Crystal & Space group & Method & Imaginary part of the interband dielectric function at 3 eV & Imaginary part of the interband dielectric function at 5 eV \\
\hline
Zr2RhGa3 & Cm & r²SCAN & 17 & 10 \\